Computed values

KNa2Au3P2 (space group R-3m, No. 166), neutral sodium vacancy, simulation box of 32 atoms; HSE06; calculated widest band gap in the vicinity of the Fermi level 0.845 eV; calculated HOMO-LUMO energy gap ΔEHL 0.000 eV
orthorhombic BeSiN2, substitutional tin on the beryllium site, site fraction 1/8; r2SCAN+rVV10; calculated widest band gap in the vicinity of the Fermi level 3.004 eV; calculated HOMO-LUMO energy gap ΔEHL 1.529 eV
Rb2ScInBr6 (space group R-3); OFR2; calculated widest band gap in the vicinity of the Fermi level 2.704 eV; calculated HOMO-LUMO energy gap ΔEHL 2.704 eV
In4Ga3P2As5 (space group R3m, No. 160); HSE06; calculated widest band gap in the vicinity of the Fermi level 0.498 eV; calculated HOMO-LUMO energy gap ΔEHL 0.498 eV
FrKCl2 (space group R-3m, No. 166), substitutional rubidium on the potassium site, site fraction 1/7; DD-RSH-CAM; calculated widest band gap in the vicinity of the Fermi level 8.211 eV; calculated HOMO-LUMO energy gap ΔEHL 8.211 eV
SnH2F2 (space group P21, No. 4); HSE06+D3(BJ); calculated widest band gap in the vicinity of the Fermi level 4.573 eV; calculated HOMO-LUMO energy gap ΔEHL 4.573 eV
InSiTe3, neutral Te vacancy in a sheet, 30-atom cell; HSEsol (remark: doubtful: the step to a band edge, which was taken from another method's bands, may not hold here); calculated widest band gap in the vicinity of the Fermi level 1.396 eV; calculated HOMO-LUMO energy gap ΔEHL 1.396 eV
MgZn5O6 (space group P-4m2); HSE06; calculated widest band gap in the vicinity of the Fermi level 2.702 eV; calculated HOMO-LUMO energy gap ΔEHL 2.702 eV
ordered ZnSe0.75Te0.25 (space group Amm2, No. 38); PBEsol; calculated widest band gap in the vicinity of the Fermi level 0.718 eV; calculated HOMO-LUMO energy gap ΔEHL 0.718 eV
Ge2N2O (space group Cmc21, No. 36); MGGAC; calculated widest band gap in the vicinity of the Fermi level 3.939 eV; calculated HOMO-LUMO energy gap ΔEHL 3.939 eV
Rb2KMnF6 (space group I4/m, No. 87); WC (remark: doubtful); calculated widest band gap in the vicinity of the Fermi level 1.500 eV
Pb2GeBr6 (space group P-31m, No. 162); r2SCAN+rVV10; calculated widest band gap in the vicinity of the Fermi level 2.457 eV; calculated HOMO-LUMO energy gap ΔEHL 2.457 eV
AgGa3As2Se2 (space group P-4m2, No. 115); r2SCAN; calculated widest band gap in the vicinity of the Fermi level 0.421 eV; calculated HOMO-LUMO energy gap ΔEHL 0.421 eV
Zn2InAl3O8 (space group P1, No. 1); HSE06@PBE; calculated widest band gap in the vicinity of the Fermi level 4.133 eV; calculated HOMO-LUMO energy gap ΔEHL 4.133 eV
Sr2Mn2OSe2F2 (space group I4/mmm, No. 139); r2SCAN+rVV10; calculated widest band gap in the vicinity of the Fermi level 1.340 eV; calculated HOMO-LUMO energy gap ΔEHL 1.340 eV
half-Heusler ZrIrAs (space group F-43m, No. 216), neutral arsenic vacancy, simulation box of 48 atoms; HSE06; calculated widest band gap in the vicinity of the Fermi level 0.808 eV; calculated HOMO-LUMO energy gap ΔEHL 0.000 eV
GaAl5P3As3 (space group Pm, No. 6), neutral phosphorus self-interstitial, simulation box of 24 atoms; TM; calculated widest band gap in the vicinity of the Fermi level 0.374 eV; calculated HOMO-LUMO energy gap ΔEHL 0.000 eV
Li4CaSb2 (space group R-3m, No. 166), substitutional cadmium on the lithium site (11-fold site), site fraction 1/28; HSE06; calculated widest band gap in the vicinity of the Fermi level 1.060 eV; calculated HOMO-LUMO energy gap ΔEHL 0.000 eV
Chevrel-phase Mo3Te4, substitutional iodine on the tellurium site (3-fold site), site fraction 1/16; LDA; calculated widest band gap in the vicinity of the Fermi level 0.683 eV; calculated HOMO-LUMO energy gap ΔEHL 0.000 eV [measured: undoped Mo3Te4 (hR15, R-3): band gap = 0 eV (a metal, no gap)]
In4Ga4Se7Te (space group Pm, No. 6); GAM; calculated widest band gap in the vicinity of the Fermi level 0.607 eV; calculated HOMO-LUMO energy gap ΔEHL 0.607 eV
YSc3In2N6 (space group P-3m1, No. 164); r2SCAN+SOC; calculated widest band gap in the vicinity of the Fermi level 1.285 eV; calculated HOMO-LUMO energy gap ΔEHL 1.285 eV
ordered Cd0.5Zn0.5S (space group Pm, No. 6), substitutional phosphorus on the sulfur site (site 4 of 8), site fraction 1/16; TPSSh; calculated widest band gap in the vicinity of the Fermi level 1.191 eV; calculated HOMO-LUMO energy gap ΔEHL 0.000 eV; net spin magnetic moment per cell 1 μ_B; maximum atom-resolved spin moment 0.274 μ_B
YCuSTe (space group R-3m), Ag substituting for Cu, 25% Ag; PBEsol; calculated widest band gap in the vicinity of the Fermi level 1.079 eV; calculated HOMO-LUMO energy gap ΔEHL 1.079 eV
LuScB2O6 (space group R-3); HSE06; calculated widest band gap in the vicinity of the Fermi level 6.606 eV; calculated HOMO-LUMO energy gap ΔEHL 6.606 eV